Formula	Space group	System	Method	Remark	Result	observed
α′-FeCo	-	-	PBEsol	-	mass per unit volume 8.584 g/cm3; average nearest-neighbor distance ⟨d$_{NN}$⟩ 2.434 Å; unit-cell parameter a 2.811 Å; ⟨d$_{NN}$⟩ (Co site, 12-fold coordination) 2.560 Å	density = 8.23 g/cm³ (wairauite, calculated from X-ray cell), a = 2.85 Å (simple cubic)
Hf$_{3}$CrN$_{4}$ (hafnium chromium nitride)	Pm$\bar{3}$m, #221	-	PBE	-	ΔH$_{f}$ -1.43 eV/atom	-
HfTi$_{3}$O$_{8}$ (hafnium titanium oxide)	C2/m, #12	biaxial ε$_{∥}$ = +1%, (100) plane	PBEsol	-	unit-cell parameter a 9.150 Å; unit-cell parameter b 6.088 Å; c-axis lattice parameter 4.700 Å; mass per unit volume 5.709 g/cm3; average nearest-neighbor distance ⟨d$_{NN}$⟩ 1.967 Å; shortest Ti–X distance (X in the first shell) 1.946 Å	-
YMoSe$_{3}$ (yttrium molybdenum selenide)	P3m1, #156	-1.5% uniaxial strain parallel to [11$\bar{2}$0]	LDA	-	mean density of states in a window of roughly ±0.2 eV centred on E$_{F}$ 0.866 states/eV per atom; maximum spin magnetic moment on a single atom 0.000 Bohr magnetons	-
Ti-Bi compound TiBi	P6$_{3}$/mmc, #194	-	PET-OMat-S (machine-learned potential)	without LO-TO splitting	highest optical phonon frequency at Γ 207 1/cm	-
Ir-Cu-Al compound IrCuAl$_{2}$	P4/mmm, #123	-	PBEsol	-	cell volume per atom 13.1 Å³ per atom	-
Ba$_{2}$SbI	P4/mmm, #123	biaxial ε$_{∥}$ = +1.6%, (001) plane	r2SCAN	doubtful	mean density of states in a window of roughly ±0.2 eV centred on E$_{F}$ 0.089 states/eV per atom	-
GaAlNP	Cm, #8	-	GW (G₀W₀@PBE)	-	theoretical E$_{g}$ (direct) 0.950 eV	-